Calculations on the (10-12) face of BeBaSi [P6_3/mmc] with r2SCAN+rVV10 yield a surface energy of 0.82 J m-2.
Calculations on the (001) face of BiInAu3 [Cc] with r2SCAN+rVV10 yield a surface energy of 0.74 J m-2.
With r2SCAN+rVV10, we obtain for the (0001) face of Th2KN3 [P-3m1] a surface energy of 0.75 J m-2.
With r2SCAN, we obtain for the (01-18) face of delafossite silver cobalt oxide [R-3m] (without spin polarization) a surface energy of 1.59 J m-2.
Calculations on the (112) surface of ZrNbGe [Pnma] with r2SCAN yield a surface energy of 2.15 J m-2.
Calculations on the (210) face of stishovite (silicon dioxide) [P4_2/mnm] with r2SCAN+rVV10 yield a surface energy of 1.99 J m-2. Experimentally, SiO2 (phase not stated) has a mean surface energy of 0.287 J/m² (surface free energy in vacuo).
Calculations on the (100) face of delta-uranium(VI) oxide (a different cut) with r2SCAN+rVV10 (remark: may be polar) yield a surface energy of 1.88 J m-2.
Calculations on the (11-20) surface of Y2Sn [P63/mmc] with r2SCAN yield a surface energy of 0.87 J m-2.
Calculations on the (0001) face of TiHf2SeS5 [R-3m] with r2SCAN yield a surface energy of 0.04 J m-2.
Calculations on the (01-11) face of AlAgSeS [P3m1] with r2SCAN+rVV10 (remark: perhaps lowered by a distortion) yield a surface energy of 0.51 J m-2.
With r2SCAN+rVV10, we obtain for the (001) surface of Hf2Pb [I4/mmm] a surface energy of 1.65 J m-2.
With r2SCAN, we obtain for the (102) surface of AcRhGe [Pnma] a surface energy of 0.90 J m-2.
Calculations on the (111) face of RuLu [Pm-3m] with r2SCAN+rVV10 yield a surface energy of 2.26 J m-2.
Calculations on the (10-11) face of AuCeSb [P6_3/mmc] with r2SCAN+rVV10 yield a surface energy of 0.91 J m-2.
Calculations on the (01-12) surface of ScAlCO [R-3m] with r2SCAN yield a surface energy of 1.60 J m-2.
Calculations on the (111) surface of spinel MgRh2O4 [Fd-3m] with r2SCAN+rVV10 (remark: may be polar) yield a surface energy of 2.23 J m-2.
With PBE, we obtain for the (11-20) face of PtLi2 [P6/mmm] a surface energy of 0.88 J m-2.
With r2SCAN+rVV10, we obtain for the (111) face of CuReZr2 [Fm-3m] (a different cut) a surface energy of 2.22 J m-2.
Calculations on the (150) face of InSr2N [Cmcm] with r2SCAN+rVV10 yield a surface energy of 0.62 J m-2.
Calculations on the (0001) face of Cu2Th [P6/mmm] with PBE yield a surface energy of 1.34 J m-2.
With r2SCAN, we obtain for the (102) face of hafnium diphosphide [Pnma] a surface energy of 1.31 J m-2.
With r2SCAN+D4, we obtain for the (0001) face of titanium nitride fluoride [R-3m] a surface energy of 0.21 J m-2.
With r2SCAN, we obtain for the (11-22) face of Be2Th [P6/mmm] a surface energy of 1.53 J m-2.
Calculations on the (10-12) face of Cu2ThP2 [P-3m1] with r2SCAN+rVV10 yield a surface energy of 1.01 J m-2.